Computed values

We ran r²SCAN on Fe$_3$Ni$_2$Co (No. 12) (remark: doubtful: it relaxed to a cell whose proportions differ from the given one's by over 8%) and found that its E$_{form}$ is -0.08 eV/atom.
We ran rVV10 on Pt$_2$PdSe$_6$ (No. 148) and found that its E$_{form}$ is -0.32 eV/atom.
We ran HSE06 on Sr2BaAl (P4mm) and found that its E$_{form}$ is -0.06 eV/atom.
When SrSnF6 (R-3) is calculated with SOGGA11 (remark: doubtful), the E$_{form}$ is -2.92 eV/atom.
When AlNiP (I4/mmm) is calculated with r2SCAN+rVV10, the E$_{form}$ is -0.40 eV/atom.
We ran PBEsol on Rb$_2$SiP$_2$ (No. 72) and found that its E$_{form}$ is -0.49 eV/atom.
When Ni$_2$NbSi$_2$ (No. 139) is calculated with LDA, the E$_{form}$ is -0.66 eV/atom.
We ran r2SCAN+D3(BJ) on AuN2Te (P-1, #2) and found that its E$_{form}$ is 0.00 eV/atom.